DFT results

sX-LDA predicts that CuBiS<sub>2</sub> (#62) has a computed smallest direct gap of 1.425 eV. When it is measured, the band gap is 1.65 eV (approximate value).

r²SCAN+D4 predicts that Ca2ZnTe2S (Immm) has a computed smallest direct gap of 1.956 eV.

HSE06 hybrid DFT gives zinc-blende SiGe (ε<sub>biax</sub> = +2.4% in the (110) plane, all other strains zero) a computed smallest direct gap of 1.920 eV, an energy relative to the unstrained cell of 16.18 meV/atom and a mean in-plane stress, positive in tension of 4.705 GPa.

DFT (PBEsol) gives ZnGeO<sub>3</sub> ilmenite a computed smallest direct gap of 2.533 eV.

HSE06 hybrid DFT gives BeCu<sub>2</sub>I<sub>4</sub> (#121) a computed smallest direct gap of 3.719 eV.

M11 gives SrCaCdAsSb (Cmc21) a computed smallest direct gap of 5.385 eV.

GLLB-SC gives CdHgZn<sub>2</sub>S<sub>4</sub> (#38) a computed smallest direct gap of 1.884 eV.

DFT-LDA gives wurtzite BeO a computed smallest direct gap of 7.570 eV. In the lab, it shows a band gap of 10.6 eV.